Simulation summary

Formula & Symmetry & System & Theory & Remark & Result \\
\hline
InGaZnO$_{4}$ (amorphous, low density, 5.24 g/cm³) & - & O atom (bonded to 2 In and 2 Zn; 3.58 Å from the defect) at an O vacancy holding two H (charge +2; as one H on metal and a hydroxyl; the missing O was bonded to 1 In, 1 Ga and 1 Zn; nearest metals Ga at 1.6 Å, Zn at 2.0 Å, Zn at 3.0 Å, In at 3.0 Å and In at 3.6 Å) & HSE06 on r2SCAN geometries & such values missed their lab check; a learned potential made the glass; the sign means little, as η is near 1 & ¹⁷O QCC (C_Q) 2.98 MHz \\
amorphous In-Ga oxide (In:Ga = 1:1) & - & O atom (bonded to 2 In and 2 Ga at 1.90 to 2.15 Å), defect-free, quenched sample 2 & r2SCAN with semicore states & such values missed their lab check; a learned potential made the glass & ¹⁷O QCC (C_Q) 1.71 MHz \\
monoclinic HfO$_{2}$ & P2$_{1}$/c & Mn$_{\mathrm{Hf}}$, charge +2, spin 5/2, about C1 symmetry, nucleus: O with 3 Hf at 2.05 to 2.12 Å, 5.23 Å from the atom with the most spin & HSE & - & ¹⁷O Fermi contact term -2.68 MHz; b(¹⁷O) in A∥ = a + 2b -3.09 MHz; ¹⁷O NQCC -0.75 MHz; asymmetry parameter of the electric-field-gradient (EFG) tensor 0.86; spin density integrated over the atom's Voronoi cell 0.088 electrons; net s-electron spin within the atom's projector augmented-wave sphere 0.002 electrons \\
polar orthorhombic (Pca21) ZrO2 with La on 12.5% of the cation sites and compensating vacancies on 3.12% of the O sites & - & (001) film at 0% biaxial strain, one quasi-random Zr28La4O62 cell, single domain, axis 1 the long one and 3 along the polarization as counted from fluorite & GGA-PBEsol & not checked against measurements; the polar phase is strongly distorted & stress-form piezoelectric constant (e33) -0.15 C m⁻²; stress-form piezoelectric constant (e31) 0.07 C m⁻²; stress-form piezoelectric constant (e32) -0.62 C m⁻²; stress-form piezoelectric constant (e15) 0.20 C m⁻²; stress-form piezoelectric constant (e24) 0.90 C m⁻² \\
gas-phase reaction GeCl(NMe2)3 → GeCl(NMe2)2 + NMe2 & - & - & ωB97M(2)//PBE0-D3(BJ) & not checked against measurements & bond dissociation energy at 298 K (as an enthalpy) 310.3 kJ mol⁻¹ \\
the gas-phase reaction Si(CH3)3(NHSi(CH3)3) + Si(NH2)4 → Si(CH3)3(NH2) + Si(CH3)3(NHSi(NH2)3) & - & second reactant: a molecular model of an amino group; surface modeled: silicon nitride & transition-state theory with Eckart tunneling on PW6B95-D3(BJ)//ωB97X-D3(BJ) & not checked against measurements; part of the path wasn't followed, so the barrier may be higher & log10 k$_{HPL}$ at 100 °C (k in cm³/molecule/s) -33.8; log10 k$_{HPL}$ at 200 °C (k in cm³/molecule/s) -30.3; log10 k$_{HPL}$ at 300 °C (k in cm³/molecule/s) -28.0; log10 k$_{HPL}$ at 400 °C (k in cm³/molecule/s) -26.4 \\
gallium zinc oxide (amorphous, 1 Ga per 1 Zn) & - & Ga atom (bonded to 4 O; 3.73 Å from the defect) at interstitial H (charge -1; as H on metal; nearest metals Zn at 1.6 Å, Ga at 2.2 Å, Ga at 2.4 Å, Ga at 2.9 Å and Ga at 3.0 Å) & r²SCAN & such values missed their lab check; a learned potential made the glass; usually not the lowest form at this charge; the sign means little, as η is near 1 & NQCC C_Q for Ga-71 14.0 MHz; EFG tensor asymmetry 0.98 \\
dissociative ionization of gaseous SiH$_{2}$F into SiH$_{2}$ + F⁺ + 2 e⁻ by electron impact & - & - & B2GP-PLYP-D3(BJ)//ωB97X-D3(BJ) & not checked against measurements & thermochemical reaction threshold ΔE(0 K) 22.81 eV \\
indium gallium oxide (amorphous, 1 In per 5 Ga) & - & H atom (neighbours Ga at 1.53 Å (which has 3 O); nearest O at 2.43 and 2.61 Å) at interstitial H (charge -1; as H on metal; nearest metals Ga at 1.5 Å, Ga at 2.5 Å, In at 2.5 Å, Ga at 3.0 Å and Ga at 3.2 Å) & r²SCAN & such values missed their lab check, which had only other elements; a learned potential made the glass; usually not the lowest form at this charge; includes a lasting rearrangement of the glass & ²H QCC (C_Q) 0.085 MHz; EFG tensor asymmetry 0.05 \\
glassy Al$_{3}$O$_{3}$N & - & one H2 molecule, in the ring of 5 Al, 2 N and 3 O forming one cell's limiting constriction, whose centre lies 1.67 Å from the nearest atom of the undistorted network, shortest contact 1.71 Å for H···O & r2SCAN+rVV10 & not checked against measurements; a learned potential made the glass; bonds of the glass change; for the intact gas, which may also react with the glass & permeation barrier (highest point on the lowest-barrier path through the glass, relative to the free gas) 2.21 eV; percolation barrier for diffusion through the glass, measured from the deepest site 1.80 eV; change in the permeation barrier due to zero-point motion 0.21 eV \\
beta-Si$_{3}$N$_{4}$ & P6$_{3}$/m & Ta$_{\mathrm{i}}$, charge +1, spin 1, about S6 symmetry, nucleus: Si with 4 N at 1.72 to 1.76 Å, 3.48 Å from the atom with the most spin, mean of 6 alike & HSE & the isotropic part lacks core polarization & ²⁹Si principal hyperfine coupling constant (smallest in magnitude) -6.43 MHz; intermediate-magnitude principal value of the ²⁹Si hyperfine tensor -6.57 MHz; largest-magnitude principal component of A(²⁹Si) -7.75 MHz \\
AlN(10-10) clean surface & - & reaction Ga (adatom) + Al (top layer) → Ga (top layer) + Al (adatom) (incorporation of an adatom), cell cross-section 1.23 nm² parallel to the surface & r2SCAN+rVV10 & not checked against measurements & incorporation energy (negative if favourable) 1.51 eV \\
rocksalt MgO & - & Al$_{\mathrm{i}}$ & DD-RSH-CAM & - & nearest-neighbour Al–O distance, charge state +3 1.70 Å; nearest-neighbour Al–O distance, charge state +2 1.74 Å; nearest-neighbour Al–O distance, charge state +1 1.78 Å \\
the reaction Ru(CH3)(Cp)* → Ru(CH3)* + (Cp)* on Ru(0001) & - & - & optB88-vdW//rev-vdW-DF2 & this method puts whole depositions too far uphill & reaction energy relative to isolated adsorbed species, without coadsorbate interactions -0.48 eV \\
aqueous equilibrium [Ce(H2O)9]⁴⁺ + H3SiO4⁻ ⇌ [Ce(H3SiO4)(H2O)7]³⁺ + 2 H2O & - & ligand, in any protonation state: silicate & ωB97M-V/SMD//B3LYP-D4 with no outer waters & this method missed its lab check; the method's mean absolute error on like measurements is 8.1 log units & log10 of the complex formation constant at 25 °C 24.5; standard Gibbs free energy of reaction at 25 °C -139.8 kJ mol⁻¹ \\
indium gallium oxide (amorphous, 3 In per 1 Ga) & - & O atom (bonded to 3 Ga; 3.07 Å from the defect) at an O vacancy holding two H (charge +2; as one H on metal and a hydroxyl; the missing O was bonded to 1 In and 2 Ga; nearest metals In at 1.8 Å, Ga at 1.8 Å, Ga at 2.7 Å, Ga at 2.9 Å and Ga at 3.5 Å) & HSE06 on r2SCAN geometries & such values missed their lab check; a learned potential made the glass & ¹⁷O QCC (C_Q) 7.24 MHz \\